Within rev-vdW-DF2, adsorbed P2 on the Al-terminated γ-TiAl(110) surface is found to have a nearest-neighbour P_ads–Al_surf distance of 2.41 angstrom, a nearest-neighbour P_ads–Ti_surf distance of 2.62 angstrom and a d_P–P of the adsorbed species of 2.30 angstrom.
PCl3 adsorbed on the clean α-Al2O3(0001) surface (molecularly adsorbed at 0.73 per nm²) was studied in r2SCAN+rVV10 (remark: at best metastable, as a reacted form is lower in r2SCAN+rVV10), where its shortest interfacial P-Al bond, adsorbate P to substrate Al equals 2.50 angstrom and its largest P-Cl bond length change, adsorbed minus free molecule equals -0.041 angstrom.
Within rev-vdW-DF2, adsorbed P(CH3)3 on Al-terminated θ-CuAl2(001) is found to have a nearest-neighbour P_ads–Al_surf distance of 2.48 angstrom and a C-P bond length of the adsorbed species of 1.83 angstrom.